DFT results

DD-PBE0 on HSE06 geometries predicts that a manganese–vacancy defect pair (Mn_{Ga}–v_{N}) in GaN (charge +1, spin 2, about Cs symmetry, nucleus: Mn with 3 N at 1.92 to 1.93 Å, part of the defect and with the most spin) has a ∫(ρ↑ − ρ↓) dV over the atom's Voronoi cell of 3.805 electrons.
PBEsol on HSE06 geometries gives Al on Si's site next to B on Si's site in Si2N2O (Cmc21) (charge -1, spin 1/2, about C1 symmetry, nucleus: Si with 1 O at 1.62 Å and 3 N at 1.70 to 1.77 Å, 1.77 Å from the atom with the most spin) a ∫(ρ↑ − ρ↓) dV over the atom's Voronoi cell of 0.005 electrons.
r²SCAN on HSE06 geometries gives osmium on the silicon site (Os_{Si}) in α-quartz O2Si (charge +2, spin 1, about C2 symmetry, nucleus: Si with 4 O at 1.58 to 1.74 Å, 3.25 Å from the atom with the most spin, mean of 2 alike) (remark: the ground state is unsure) a ∫(ρ↑ − ρ↓) dV over the atom's Voronoi cell of 0.007 electrons.
PBEsol on HSE06 geometries predicts that Hf on La's site next to a vacancy of O in hexagonal La2O3 (P-3m1) (charge -3, spin 1, on the O site with 4 La at a mean 2.39 Å, about Cs symmetry, nucleus: Hf with 3 O at 2.04 Å, part of the defect, 3.44 Å from the atom with the most spin) (remark: the ground state is unsure) has a ∫(ρ↑ − ρ↓) dV over the atom's Voronoi cell of 0.129 electrons.
hybrid DFT (HSE06) predicts that a zinc–hydrogen defect pair (Zn_{Sn}–H_{i}) in rutile O2Sn (P4_2/mnm, no. 136) (charge 0, spin 1/2, about C1 symmetry, nucleus: Sn with 6 O at 1.99 to 2.16 Å, 2.16 Å from the atom with the most spin) has a ∫(ρ↑ − ρ↓) dV over the atom's Voronoi cell of -0.006 electrons, a s contribution to the site's PAW-sphere spin magnetisation of -0.003 electrons, a spin-up minus spin-down p occupation in the atom's PAW sphere of -0.007 electrons, a d-orbital spin population in the atom's PAW sphere of -0.002 electrons and an atomic f spin population ρ_f (PAW sphere) of 0.001 electrons.
hybrid DFT (HSE06) predicts that Au on Si's site next to interstitial Na in diamond cubic Si (Fd-3m) (charge -1, spin 1/2, about C1 symmetry, nucleus: Si with 4 Si at 2.36 to 2.37 Å, 3.84 Å from the atom with the most spin) has a ∫(ρ↑ − ρ↓) dV over the atom's Voronoi cell of 0.032 electrons, a s contribution to the site's PAW-sphere spin magnetisation of 0.003 electrons, a spin-up minus spin-down p occupation in the atom's PAW sphere of 0.012 electrons and a d-orbital spin population in the atom's PAW sphere of 0.001 electrons.
DD-PBE0 on HSE06 geometries gives a niobium–silicon defect pair (Nb_{Hf}–Si_{Hf}) in m-HfO2 (charge -1, spin 1, about C1 symmetry, nucleus: Hf with 7 O at 2.04 to 2.26 Å, 3.57 Å from the atom with the most spin) a ∫(ρ↑ − ρ↓) dV over the atom's Voronoi cell of 0.004 electrons.
hybrid DFT (HSE06) predicts that a tantalum–yttrium defect pair (Ta_{Hf}–Y_{Zr}) in HfO4Zr (Pc, no. 7) (polar orthorhombic phase, Hf and Zr in alternate (001) planes, charge +1, spin 1/2, about C1 symmetry, nucleus: Ta with 7 O at 1.92 to 2.26 Å, part of the defect, 4.84 Å from the atom with the most spin) (remark: a lower, rearranged state exists) has a ∫(ρ↑ − ρ↓) dV over the atom's Voronoi cell of 0.000 electrons.
DD-PBE0 on HSE06 geometries gives a chlorine–phosphorus defect pair (Cl_{C}–P_{Si}) in 4H-CSi (P6_3mc, no. 186) (4H polytype, charge +1, spin 1/2, on the hexagonal site of C and the hexagonal site of Si, about Cs symmetry, nucleus: Si with 3 C at 1.83 Å and 1 Cl at 2.46 Å, with the most spin) a ∫(ρ↑ − ρ↓) dV over the atom's Voronoi cell of 0.287 electrons.
DD-PBE0 on HSE06 geometries predicts that a cadmium–cadmium defect pair (Cd_{Ga}–Cd_{Ga}) in GaP (charge -1, spin 1/2, about C2v symmetry, nucleus: P with 4 Ga at 2.35 to 2.36 Å, 3.74 Å from the atom with the most spin, mean of 4 alike) has a ∫(ρ↑ − ρ↓) dV over the atom's Voronoi cell of 0.018 electrons.
r²SCAN on HSE06 geometries gives vanadium on the zirconium site in m-O2Zr (charge 0, spin 1/2, about C1 symmetry, nucleus: V with 6 O at 1.76 to 2.35 Å, part of the defect and with the most spin) a ∫(ρ↑ − ρ↓) dV over the atom's Voronoi cell of 1.000 electrons.
DD-PBE0 on HSE06 geometries predicts that a germanium–oxygen defect pair (Ge_{Y}–O_{i}) in cubic O3Y2 (Ia-3, no. 206) (charge +2, spin 1/2, on the Y site with 6 O at a mean 2.28 Å, about C1 symmetry, nucleus: Y with 7 O at 2.23 to 2.54 Å, 2.26 Å from the atom with the most spin) has a ∫(ρ↑ − ρ↓) dV over the atom's Voronoi cell of -0.011 electrons.
PBEsol on HSE06 geometries gives platinum on the silicon site (Pt_{Si}) in zincblende GeSi (an ordered alloy, charge +1, spin 1/2, about C3v symmetry, nucleus: Ge with 3 Si at 2.39 to 2.42 Å and 1 Pt at 2.43 Å, 2.43 Å from the atom with the most spin, mean of 3 alike) (remark: sensitive to the k-mesh) a ∫(ρ↑ − ρ↓) dV over the atom's Voronoi cell of 0.035 electrons.
r²SCAN on HSE06 geometries gives an indium antisite on the phosphorus site (In_{P}) in InP (charge +1, spin 3/2, about Td symmetry, nucleus: In with 3 P at 2.54 Å and 1 In at 2.84 Å, 2.84 Å from the atom with the most spin, mean of 4 alike) a ∫(ρ↑ − ρ↓) dV over the atom's Voronoi cell of 0.205 electrons.
r²SCAN on HSE06 geometries predicts that lithium on a lattice site (Li_{C}) in cubic C (Fd-3m, no. 227) (charge 0, spin 3/2, about C3v symmetry, nucleus: C with 3 C at 1.49 Å and 1 Li at 1.78 Å, 2.93 Å from the atom with the most spin, mean of 3 alike) has a ∫(ρ↑ − ρ↓) dV over the atom's Voronoi cell of 0.428 electrons.
DD-PBE0 on HSE06 geometries predicts that a phosphorus–vacancy defect pair (P_{Si}–v_{Si}) in tetragonal HfO4Si (I4_1/amd, no. 141) (charge 0, spin 1/2, about C1 symmetry, nucleus: Hf with 8 O at 1.94 to 2.39 Å, 4.29 Å from the atom with the most spin) has a ∫(ρ↑ − ρ↓) dV over the atom's Voronoi cell of 0.002 electrons.
r²SCAN on HSE06 geometries gives a hafnium–hydrogen defect pair (Hf_{Al}–H_{i}) in α-Al2O3 (charge +1, spin 1/2, about C1 symmetry, nucleus: O with 3 Al at 1.86 to 1.99 Å, 1 Hf at 2.00 Å and 1 H at 2.10 Å, 2.1 Å from the atom with the most spin, mean of 2 alike) (remark: this charge is never the stable one) a ∫(ρ↑ − ρ↓) dV over the atom's Voronoi cell of 0.041 electrons.
r²SCAN on HSE06 geometries predicts that a boron–carbon defect pair (B_{Al}–C_{N}) in AlN (charge +2, spin 1/2, about Cs symmetry, nucleus: Al with 4 N at 1.88 to 1.93 Å, 4.97 Å from the atom with the most spin, mean of 2 alike) has a ∫(ρ↑ − ρ↓) dV over the atom's Voronoi cell of 0.003 electrons.
hybrid DFT (HSE06) predicts that a gallium–vacancy defect pair (Ga_{Ge}–v_{Ge}) in Ge (at the measured lattice, charge -2, spin 1/2, about Cs symmetry, nucleus: Ge with 3 Ge at 2.49 to 2.52 Å, with the most spin, mean of 2 alike) (remark: probably depends on the cell's size; sensitive to the k-mesh) has a ∫(ρ↑ − ρ↓) dV over the atom's Voronoi cell of 0.172 electrons, a s contribution to the site's PAW-sphere spin magnetisation of 0.044 electrons and a spin-up minus spin-down p occupation in the atom's PAW sphere of 0.069 electrons.
DD-PBE0 on HSE06 geometries gives an oxygen–silicon defect pair (O_{N}–Si_{N}) in beta-N4Si3 (charge -1, spin 1/2, on the N site with 3 Si at a mean 1.74 Å and the N site with 3 Si at a mean 1.74 Å, about C1 symmetry, nucleus: Si with 3 N at 1.74 to 1.78 Å and 1 Si at 2.19 Å, 4.72 Å from the atom with the most spin) a ∫(ρ↑ − ρ↓) dV over the atom's Voronoi cell of 0.125 electrons.
hybrid DFT (HSE06) gives a copper–indium defect pair (Cu_{Zn}–In_{Zn}) in OZn (charge +1, spin 1/2, about C1 symmetry, nucleus: Cu with 4 O at 1.91 to 2.14 Å, part of the defect and with the most spin) a ∫(ρ↑ − ρ↓) dV over the atom's Voronoi cell of 0.792 electrons, a s contribution to the site's PAW-sphere spin magnetisation of 0.007 electrons, a spin-up minus spin-down p occupation in the atom's PAW sphere of 0.008 electrons and a d-orbital spin population in the atom's PAW sphere of 0.767 electrons.
PBEsol on HSE06 geometries gives chromium on the gallium site (Cr_{Ga}) in AsGa (charge -1, spin 2, about Cs symmetry, nucleus: Ga with 4 As at 2.44 to 2.47 Å, 3.99 Å from the atom with the most spin, mean of 4 alike) a ∫(ρ↑ − ρ↓) dV over the atom's Voronoi cell of 0.015 electrons.